r²SCAN+rVV10 gives C₆H₉NO₅S [P2₁] a zz component of the N electric-field-gradient tensor in its principal axis system of 2.57 ×10²¹ V/m², an EFG asymmetry parameter η at the N site of 0.17, a magnitude of C_Q(N) of 1.27 MHz, a highest ν_NQR(N) of 1.00 MHz, a zz component of the S electric-field-gradient tensor in its principal axis system of 5.48 ×10²¹ V/m² and an EFG asymmetry parameter η at the S site of 0.28. r²SCAN predicts that intermetallic Fe₅NiRh₆ [Cmmm] has a zz component of the Ni electric-field-gradient tensor in its principal axis system of 5.95 ×10²¹ V/m², an EFG asymmetry parameter η at the Ni site of 0.40, a magnitude of C_Q(Ni) of 23.3 MHz and a highest ν_NQR(Ni) of 12.0 MHz. r²SCAN+rVV10 predicts that Li₃Pb₂Cl₇ (lithium lead chloride) [Cmc2₁] has a zz component of the Pb electric-field-gradient tensor in its principal axis system of -6.20 ×10²¹ V/m² and an EFG asymmetry parameter η at the Pb site of 0.80. r²SCAN predicts that intermetallic Rh₄AgZn₅ [P4/mmm] has a zz component of the Ag electric-field-gradient tensor in its principal axis system of -5.64 ×10²¹ V/m² and an EFG asymmetry parameter η at the Ag site of 0.00. r²SCAN predicts that BaPbGa₄O₈ (barium lead gallium oxide) [Imm2] has a zz component of the Ga electric-field-gradient tensor in its principal axis system of 2.70 ×10²¹ V/m², an EFG asymmetry parameter η at the Ga site of 0.88, a magnitude of C_Q(Ga) of 11.1 MHz and a highest ν_NQR(Ga) of 6.25 MHz. r²SCAN+U gives CsNpWO₆ (cesium neptunium tungsten oxide) [Imma] a zz component of the Cs electric-field-gradient tensor in its principal axis system of 0.60 ×10²¹ V/m², an EFG asymmetry parameter η at the Cs site of 0.78, a magnitude of C_Q(Cs) of 0.050 MHz, a highest ν_NQR(Cs) of 0.010 MHz, a zz component of the W electric-field-gradient tensor in its principal axis system of 9.85 ×10²¹ V/m² and an EFG asymmetry parameter η at the W site of 0.08. r²SCAN+U predicts that Zn₃MnO₄ (zinc manganese oxide) [I-42m] has a zz component of the Mn electric-field-gradient tensor in its principal axis system of 0.086 ×10²¹ V/m², an EFG asymmetry parameter η at the Mn site of 0.03, a magnitude of C_Q(Mn) of 0.689 MHz, a highest ν_NQR(Mn) of 0.207 MHz, a zz component of the O electric-field-gradient tensor in its principal axis system of -2.36 ×10²¹ V/m² and an EFG asymmetry parameter η at the O site of 0.16. r²SCAN predicts that intermetallic Y₃Zn₂In₂ [C2/m] has a zz component of the Zn electric-field-gradient tensor in its principal axis system of 6.28 ×10²¹ V/m², an EFG asymmetry parameter η at the Zn site of 0.33, a magnitude of C_Q(Zn) of 18.5 MHz, a highest ν_NQR(Zn) of 5.44 MHz, a zz component of the In electric-field-gradient tensor in its principal axis system of 11.3 ×10²¹ V/m² and an EFG asymmetry parameter η at the In site of 0.13. r²SCAN+rVV10 predicts that C₇H₅BrN₂S [P-1] has a zz component of the S electric-field-gradient tensor in its principal axis system of 15.9 ×10²¹ V/m², an EFG asymmetry parameter η at the S site of 0.47, a magnitude of C_Q(S) of 26.7 MHz, a highest ν_NQR(S) of 13.8 MHz, a zz component of the Br electric-field-gradient tensor in its principal axis system of 78.0 ×10²¹ V/m² and an EFG asymmetry parameter η at the Br site of 0.04. r²SCAN+U predicts that K₂Mn(OH)₆ [R-3] has a zz component of the K electric-field-gradient tensor in its principal axis system of -0.57 ×10²¹ V/m², an EFG asymmetry parameter η at the K site of 0.00, a magnitude of C_Q(K) of 0.831 MHz, a highest ν_NQR(K) of 0.415 MHz, a zz component of the Mn electric-field-gradient tensor in its principal axis system of -0.64 ×10²¹ V/m² and an EFG asymmetry parameter η at the Mn site of 0.00. r²SCAN+U predicts that Ni₂GaO₄ (nickel gallium oxide) [Fd-3m] has a zz component of the Ni electric-field-gradient tensor in its principal axis system of -0.13 ×10²¹ V/m², an EFG asymmetry parameter η at the Ni site of 0.00, a magnitude of C_Q(Ni) of 0.491 MHz, a highest ν_NQR(Ni) of 0.245 MHz, a zz component of the Ga electric-field-gradient tensor in its principal axis system of 0.00 ×10²¹ V/m² and a zz component of the O electric-field-gradient tensor in its principal axis system of 3.49 ×10²¹ V/m². r²SCAN+rVV10 gives Mg2SnBi [P4/mmm] a zz component of the Bi electric-field-gradient tensor in its principal axis system of -38.8 ×10²¹ V/m², an EFG asymmetry parameter η at the Bi site of 0.00, a magnitude of C_Q(Bi) of 396 MHz and a highest ν_NQR(Bi) of 66.0 MHz. r²SCAN predicts that SrPbU₂O₈ (strontium lead uranium oxide) [R-3m] has a zz component of the U electric-field-gradient tensor in its principal axis system of 16.7 ×10²¹ V/m² and an EFG asymmetry parameter η at the U site of 0.00. r²SCAN+rVV10 predicts that C₁₇H₁₆N₂ [I4₁] has a zz component of the N electric-field-gradient tensor in its principal axis system of -8.50 ×10²¹ V/m², an EFG asymmetry parameter η at the N site of 0.34, a magnitude of C_Q(N) of 4.20 MHz and a highest ν_NQR(N) of 3.51 MHz. r²SCAN predicts that intermetallic V₃Mn₂Al₂ [R-3m] has a zz component of the Mn electric-field-gradient tensor in its principal axis system of -2.12 ×10²¹ V/m², an EFG asymmetry parameter η at the Mn site of 0.00, a magnitude of C_Q(Mn) of 16.9 MHz, a highest ν_NQR(Mn) of 5.07 MHz, a zz component of the Al electric-field-gradient tensor in its principal axis system of 0.74 ×10²¹ V/m² and an EFG asymmetry parameter η at the Al site of 0.00. r²SCAN predicts that Ba₃InCl₃F₆ [P6₃/m] has a zz component of the Ba electric-field-gradient tensor in its principal axis system of -2.69 ×10²¹ V/m², an EFG asymmetry parameter η at the Ba site of 0.48, a magnitude of C_Q(Ba) of 15.4 MHz, a highest ν_NQR(Ba) of 7.98 MHz, a zz component of the In electric-field-gradient tensor in its principal axis system of -8.76 ×10²¹ V/m² and an EFG asymmetry parameter η at the In site of 0.00.